Computed values

Within HSE, Pb5Ta4O15 (R-3m) is found to have a calculated minimum direct band gap of 3.46 eV, a calculated E_g^SOC of 3.28 eV, a mass per unit volume of 9.82 g/cm3 and an energy relative to competing phases of 107 meV/atom.